{"compound": "corundum-type Rh₂O₃", "method": "DFT (PBEsol)", "remark": "without LO-TO splitting", "highest optical phonon frequency at Γ [cm^-1]": 625}
{"compound": "CdGaSbS", "space_group": "R3m", "method": "HSE06+D3", "calculated direct band gap [eV]": 0.97, "ρ_calc [g/cm^3]": 5.34, "energy above the lowest-energy combination of other phases [meV atom⁻¹]": 14}
{"compound": "zincospiroffite (Zn₂Te₃O₈)", "method": "HSE06, on the structure from r²SCAN", "HSE06 electronic dielectric constant": 3.85}
{"compound": "MnPtZn2", "space_group": "Fm-3m", "method": "r2SCAN meta-GGA", "cell volume per atom [Å³ per atom]": 14.1}
{"compound": "Sn₂Rb₂S₃", "space_group": "P2₁/c", "system": "temperature: 600, bands: hse06, carriers: holes, doping: 19", "method": "strained cells' levels (r²SCAN, without spin-orbit coupling)", "valence-band deformation potential [eV]": 1.1}
{"compound": "In3HfO6", "space_group": "R-3", "method": "r2SCAN meta-GGA", "total magnetic moment per atom [Bohr magnetons per atom]": 0.00}
{"compound": "V₂ZrTe₄", "space_group": "C2/m", "method": "r²SCAN+rVV10", "total magnetic moment per atom [Bohr magnetons per atom]": 0.00}
{"compound": "GdK₃I₆", "space_group": "C2", "method": "r²SCAN+rVV10", "min. optical phonon freq. (Γ point) [cm^-1]": 20}